DFT results

## Co$_4$HfAs$_2$ in P4$_2$/mnm, No. 136, (100) surface plane, 3.5 Å film
PBEsol results
electronic density of states near the Fermi level (within about 0.2 eV): 1.316 states/eV per atom
spin polarisation near the Fermi level: -44.98 %
largest on-site spin moment: 1.617 μB

## Al$_2$Ag$_5$ in R$\bar{3}$m, No. 166, (10$\bar{1}$1) surface plane, 12.5 Å film
vdW-DF-C09 results
electronic density of states near the Fermi level (within about 0.2 eV): 0.311 states/eV per atom

## Sc$_3$SiSe, slab model of the (100) surface, about 15 Å thick (on the ordered crystal's own axes)
PBEsol results
electronic density of states near the Fermi level (within about 0.2 eV): 1.142 states/eV per atom

## Sn$_3$TaS$_2$Se$_6$ in P2/m, No. 10, atomically thin sheet, 2 layers
HSE06+D3(BJ) results
electronic density of states near the Fermi level (within about 0.2 eV): 0.117 states/eV per atom